DFT results

a silicon vacancy (V_Si) in the vicinity of the Si(111)-SiO₂ interface (0.9 Å into the Si from interface 1, at a site bonded to 1 O + 3 Si) was studied in HSE06 hybrid DFT (remark: one site in one model; includes a wider rearrangement of the stack; the carrier is trapped on other atoms nearby; its rebonding leaves an atom further out short of a bond; a broken-symmetry spin state; this method missed its lab check), where its effective electron correlation energy, U_eff, of the defect in charge state -1 equals 0.68 eV. the N dopant at the O site of amorphous Ga-Zn-O with cation ratio Ga:Zn = 1:1 was studied in DD-PBE0 (remark: a learned potential made the glass; not checked against measurements, and a related check on crystals missed; a single hole may be bound too weakly), where its σ(U) over sites equals 0.40 eV. A H interstitial adjacent to O substituting for N in c-boron nitride (charge +1, spin 1/2, about C3v symmetry, nucleus: N with 4 B at 1.52 to 1.58 Å, 3.26 Å from the atom with the most spin, mean of 3 alike) was studied in HSE06 hybrid DFT (remark: this charge is never the stable one), where its isotropic part of the nitrogen-14 hyperfine tensor equals 0.55 MHz, its ¹⁴N anisotropic hyperfine constant b (A∥ = a + 2b) equals 0.28 MHz, its ¹⁴N nuclear quadrupole coupling constant equals -0.44 MHz, its η_EFG equals 0.59, its net spin within the atom's Voronoi cell equals 0.003 electrons and its l = 1 component of the spin population in the atom's PAW sphere equals 0.001 electrons. Within r2SCAN-D4//ωB97X-D3(BJ), the gas-phase conversion of SiCl₃CH₃ to SiCl₄ via protonolysis by HCl with release of CH₄ is found to have an enthalpy of reaction at 298 K of -73.2 kJ/mol. Within PBEsol ΔSCF on r2SCAN+rVV10 geometries, a Nb atom (bonded to 5 Cl, and to 3 Ir of the surface) of intact adsorbed NbCl5 on clean Ir(111) surface (coverage 0.98 per nm²) (remark: not checked against measurements; less sure for a transition metal in a compound) is found to have an E_B(Nb 3d5/2) + Φ(adsorbate-free surface) − E_B(Nb 3d5/2 of Nb bonded to 5 Cl in gas-phase NbCl₅) of -3.94 eV. Ir substituting for Hf in monoclinic hafnium oxide (charge +2, spin 3/2, about C1 symmetry, nucleus: Ir with 6 O at 1.86 to 2.01 Å, part of the defect and with the most spin) was studied in r2SCAN on HSE06 geometries (remark: transition-metal guests' couplings missed their lab check; the ground state is unsure; the orbital term is left out, and may be large; the isotropic part lacks core polarization; in a test radical the isotropic part was over 25% off the all-electron value), where its anisotropic ¹⁹³Ir hyperfine constant b (A∥ = a + 2b) equals 1.23 MHz. [Pt(C₃H₂O₄)(OH)(H₂O)]− in water (square planar, singlet, ligand bound by 2 carboxyl O; ligand, in any protonation state: malonate) was studied in ωB97M-V/SMD//B3LYP-D4 with no outer waters, where its Pt charge in Knizia's intrinsic atomic orbital scheme equals 0.87 e, its IAO partial charge summed over the malonate ligand equals -1.44 e, its IAO fragment charge of coordinated H2O equals 0.20 e, its partial charge on the hydroxide ligand from intrinsic atomic orbital analysis equals -0.63 e and its IAO partial charge of the most positively charged hydrogen atom equals 0.449 e. The ligand transfer F* + SiCl(CH3)3 → Cl* + SiF(CH3)3, which hands Cl to a top Mg atom (originally bonded to 5 F) on MgF₂(110) slab (1.58 nm² cell) was studied in r2SCAN+rVV10 (remark: this method missed its lab check on barriers), where its activation energy from the adsorbed state equals 0.96 eV, its apparent activation barrier relative to the separated reactants equals -0.07 eV and its transition-state energy relative to the adsorbed products equals 0.62 eV. Within HSE06 hybrid DFT, Si substituting for Y adjacent to F substituting for O in bixbyite yttrium oxide (in its lowest form at each charge) (remark: not checked against measurements) is found to have a relaxation volume (charge state +2, electron reservoir at the VBM) of -10.8 Å3, a V_rel (q = +2, E_F = CBM) of -1.5 Å3, a minimum dE_f/dε over defect orientations for biaxial tensile strain in the (001) plane, q = +2, E_F at the VBM of 71 meV/%, a biaxial strain coefficient of the defect formation energy ((001) plane, tensile positive), highest value over all orientations, charge state +2, Fermi energy at the valence-band edge of 120 meV/%, a strain derivative of the defect formation energy for uniaxial stress along [110] (tensile strain positive), charge state +2, E_F at the VBM, minimum over defect orientations of 17 meV/% and a formation energy change per unit tensile strain under [110] uniaxial stress, highest value over orientations, q = +2, E_F at the valence band maximum of 64 meV/%. Within HSE06 hybrid DFT, a Ga vacancy adjacent to Zn substituting for Ga in wurtzite gallium nitride [P6₃mc, no. 186] (charge -1, spin 3/2, about C1 symmetry) is found to have a summed spin population Σρ(Ga) of -0.04 electrons, a summed spin population Σρ(N) of 3.03 electrons and a summed spin population Σρ(Zn) of 0.01 electrons. H₂* → 2 H* on silicon-terminated tetragonal WSi₂(112) precovered with 8.0 chlorine atoms per square nanometre (1.24 nm² cell) was studied in r2SCAN+rVV10//rev-vdW-DF2 (remark: not checked against measurements; the surface itself rearranges; the layer rearranges into a lower form than its reference; the layer has a lower arrangement that the search missed; may include a further rebuilding of the surface; the products may have a lower form, or attract), where its reaction energy at infinite separation of the adsorbed species equals 0.10 eV. A Ga atom (neighbours O at 1.82, 1.86 and 1.88 Å; H at 1.55 Å; nearest metal Ga at 3.14 Å; 1.55 Å from the defect) at an O vacancy holding one H (charge +1; as H on metal; the missing O was bonded to 3 Ga; nearest metals Ga at 1.8 Å, Ga at 2.3 Å, Ga at 3.1 Å, Zn at 3.1 Å and Ga at 3.5 Å) in amorphous Ga-Zn oxide (Ga:Zn = 5:1) was studied in r2SCAN ΔSCF (remark: not checked against measurements; a learned potential made the glass; without the cell's charged background, about 0.2 eV higher per unit of positive charge), where its Ga 2p core-level shift (CLS) from the mean Ga binding energy in the pristine film equals 0.20 eV. Ga substituting for Si near the interface of SiO₂ on Si₃N₄ (1.1 Å into the amorphous SiO2 from interface 2, at a site bonded to 1 N + 3 O) was studied in HSE06 hybrid DFT (remark: one site in one model), where its net spin moment, q = -1 equals 0.00 μB, its d(Ga–O), shortest bond of the Ga atom, q = -1 equals 1.814 angstrom and its intrinsic atomic orbital charge, Ga atom, q = -1 equals 1.12 e. Within HSE06-D3(BJ)//r2SCAN+rVV10, the reaction SiH2(g) + Cl* → SiH2Cl* (insertion in a surface bond) at a surface Sn atom next to Ge on Ge(001)-(2×1)-Cl surface (2.56 nm² cell) (remark: not checked against measurements; a lower path may exist; a structure isn't fully relaxed) is found to have a relative energy of the transition state (zero = separated reactants) of -1.66 eV. A surface Cl atom (bonded to O of the adsorbate; 0.6 Å above the adsorbate-free surface's top heavy atom) beside reacted O3 (turned into ClO3 (with Cl from the slab, on Si)) on Cl-covered α-cristobalite SiO₂(101) (Cl coverage = 4.9 nm⁻²) (coverage 0.61 per nm²) was studied in r2SCAN+rVV10 (remark: other products may be lower), where its distance from surface Cl to the bonded O atom of the adsorbate equals 1.82 angstrom. Within r2SCAN meta-GGA, a P-on-In antisite adjacent to Mg substituting for In in ZB indium phosphide (charge 0, C1 symmetry, local vibrational mode: the 4th highest of 12 found about its light atoms) (remark: further local modes may be missing; may lie within the host's longitudinal optical band) is found to have an E_kin(atom)/E_kin(mode) for one P at 2.30 Å from the defect P of 0.04 and an E_kin(atom)/E_kin(mode) for one P at 2.25 Å from the defect P of 0.03. Within r2SCAN+rVV10, the etch step (*Ge)SiCl3 + Cl(g) → *Ge• + SiCl4(g) (Cl• breaking the last Si-Ge back bond, from the Si side) on Ge(111) with a full layer of H, one on each top Ge atom (1.25 nm² cell) (remark: this method missed its lab check on barriers; no saddle was found; semilocal DFT tends to lower or remove radicals' barriers) is found to have an activation energy from the initial state of 0.00 eV. Within harmonic transition-state theory on rev-vdW-DF2, the reaction CH3CH* → CH3C* + H* on Al/Cu-terminated θ-CuAl2(101) (remark: this method missed its lab check on barriers) is found to have a decadic logarithm of the forward rate coefficient in s⁻¹ at 200 °C of 1.6, a decadic logarithm of the forward rate coefficient in s⁻¹ at 300 °C of 3.6, a decadic logarithm of the forward rate coefficient in s⁻¹ at 400 °C of 5.0 and a log10 k_b (s⁻¹ per site, unit coverages) at 300 °C of 6.7. Within HSE06 on r2SCAN geometries, an H atom (neighbours Ga at 1.68 Å (which has 3 O), Zn at 1.75 Å (3 O); nearest O at 2.79 and 2.98 Å) at an O vacancy holding one H (charge +1; as H on metal; the missing O was bonded to 1 Ga and 2 Zn; nearest metals Ga at 1.8 Å, Zn at 1.9 Å, Zn at 2.6 Å, Zn at 3.4 Å and Ga at 3.4 Å) in Ga-Zn-O in the amorphous phase (Ga:Zn at. ratio 1:2) (remark: such values missed their lab check, which had only other elements; a learned potential made the glass) is found to have a quadrupolar coupling C_Q(²H) of 0.073 MHz and a quadrupolar asymmetry of 0.27. Interstitial O adjacent to Ge substituting for Al in alpha-alumina [R3̄c, no. 167] (charge 0, spin 1/2, about C1 symmetry, nucleus: O with 4 Al at 1.82 to 1.99 Å, 2.16 Å from the atom with the most spin) was studied in DD-PBE0 on HSE06 geometries (remark: this charge is never the stable one), where its isotropic hyperfine parameter a for ¹⁷O equals -30.2 MHz, its uniaxial hyperfine constant b of the oxygen-17 nucleus (A∥ = a + 2b) equals -7.59 MHz, its quadrupolar coupling constant χ of oxygen-17 equals 2.12 MHz and its net spin within the atom's Voronoi cell equals 0.041 electrons. Within r2SCAN+rVV10, the etch step (*Si)(*SiH)2SiH + F2(g) → (*Si)(*SiH)2SiF + HF(g) (F2 replacing H) on (110)-oriented silicon in which every top surface atom carries one H atom (1.25 nm² cell) (remark: this method missed its lab check on barriers; a lower path may exist; for an etchant aimed at that atom, though a free one may go elsewhere; no saddle was found; the molecule's second half may instead land elsewhere or escape) is found to have an overall activation barrier including desorption (largest uphill energy difference from any state to a later one) of 0.13 eV. wurtzite AlN with Mg on 25% of the cation sites and Hf on 25% of the cation sites, with the dopants confined to every second basal plane (stress-free, Al24Mg12Hf12N48 cell, lowest unconstrained path found for polarization reversal in 48 formula units) was studied in r2SCAN meta-GGA (remark: not checked against measurements), where its ferroelectric switching barrier equals 44.6 meV per formula unit. Si on the Ir site at the coincidence interface between IrAl(110) and O-terminated α-quartz SiO₂(0001) (one solute atom per 1.27 nm², matched at 10:6 surface cells, rotated by 0°, SiO2 strained by 1.4% and -0.6%) was studied in GGA-PBEsol (remark: the same calculation in r2SCAN missed its lab check; an idealized interface, with no sites tried inside the SiO2; the partner has distorted; a lower, rearranged form isn't counted; the conductor would break within itself first; the fracture surfaces are metastable; the bare oxygen-rich face may have a lower form), where its change in Griffith work of interfacial separation per solute atom (Rice-Wang, negative if embrittling), solute on the IrAl fracture surface equals 1.11 eV. Hf substituting for Zr adjacent to Cl substituting for O in monoclinic zirconia [P2₁/c, no. 14] (charge 0, spin 1/2, on the O site with 3 Zr at a mean 2.09 Å, about C1 symmetry) was studied in r2SCAN on HSE06 geometries, where its summed spin population Σρ(Cl) equals 0.01 electrons, its summed spin population Σρ(Hf) equals 0.00 electrons, its summed spin population Σρ(O) equals 0.28 electrons and its summed spin population Σρ(Zr) equals 0.71 electrons.